Computed values

Task: estimate the DFT (PBEsol) result for Pb8 S5 Se3 (C2/m, monoclinic) (C2/m chemical order, 46% hetero-pairs).
Answer: E_f -0.54 eV/atom

Q: What does AM05 give for Pb3Zn2STe4 (R3m) (remark: doubtful: it includes the strain energy of another functional's geometry)?
A: The E_f is -0.24 eV/atom.

Task: estimate the MACE-MPA-0 (machine-learned potential) result for Se8 Ta1 Ti3 (P-3m1, trigonal) (remark: doubtful: it includes the strain energy of another functional's geometry).
Answer: E_f -1.03 eV/atom

Task: estimate the DFT (r2SCAN) result for CsRbMnF5 (Pmmm).
Answer: E_f -3.04 eV/atom

Task: estimate the DFT (PBEsol) result for Be3 S1 Te3 Zn1 (Imm2, orthorhombic) (Cm chemical order, 42% hetero-pairs).
Answer: E_f -0.44 eV/atom

Q: What does PET-MAD-S 1.6 (machine-learned potential) give for InGaSbAs (Pm)?
A: The E_f is -0.28 eV/atom.

Task: estimate the DFT (PBEsol) result for Hf1 S4 Sr2 (Pbam, orthorhombic).
Answer: E_f -1.94 eV/atom

Task: estimate the PET-OMat-S (machine-learned potential) result for μ-Fe7Mo6.
Answer: E_f -0.01 eV/atom

Q: What does DFT (r2SCAN) give for TiPt3Au2 (Cmmm)?
A: The E_f is -0.50 eV/atom.

Task: estimate the DFT (r2SCAN) result for Er1 K3 O8 V2 (P-3m1, trigonal).
Answer: E_f -2.87 eV/atom

Q: What does DFT (PBEsol) give for Al2 Co3 Ga1 (I4/mmm, tetragonal) (I4/mmm chemical order, 56% hetero-pairs)?
A: The E_f is -0.54 eV/atom.

Task: estimate the PET-OMAD-S (machine-learned potential) result for MgGa2SnN4 (Pmm2).
Answer: E_f -0.46 eV/atom

Q: What does DFT (r2SCAN) give for Cu4In3Sn3Sb2 (R3m)?
A: The E_f is 0.04 eV/atom.

Task: estimate the revTPSS result for Ag2 Nb3 (P63/mmc, hexagonal) (remark: doubtful: it includes the strain energy of another functional's geometry).
Answer: E_f 0.88 eV/atom

Q: What does DFT (r2SCAN) give for CuGaOS (P21/c)?
A: The E_f is -1.09 eV/atom.

Q: What does r2SCAN+rVV10 give for TiPtSi (Pnma)?
A: The E_f is -1.09 eV/atom.

Q: What does DFT (r2SCAN) give for HgBH5 (C2/c)?
A: The E_f is 0.19 eV/atom.

Task: estimate the PET-OMAD-S+D3(BJ) (machine-learned potential) result for ZnHfN2 (P3m1).
Answer: E_f -1.17 eV/atom

Q: What does rSCAN give for Bi2 O6 Pd1 Sr1 (R3, rhombohedral)?
A: The E_f is -1.40 eV/atom.

Q: What does PET-MAD-S 1.6 (machine-learned potential) give for Cd3ZnS3Se (P4/mmm)?
A: The E_f is -0.67 eV/atom.

Q: What does WC give for Na2 Se4 Si1 Zn1 (I-42m, tetragonal)?
A: The E_f is -0.71 eV/atom.

Task: estimate the SevenNet-0 (machine-learned potential) result for ZrB12 (Fm-3m).
Answer: E_f -0.27 eV/atom

Q: What does DFT (r2SCAN) give for Pb1 S3 V1 (Cmc21, orthorhombic) (FM) (remark: doubtful: it includes the strain energy of another functional's geometry)?
A: The E_f is -0.81 eV/atom.

Q: What does DFT (PBEsol) give for Se1 Te1 V6 (P3, trigonal)?
A: The E_f is -0.27 eV/atom.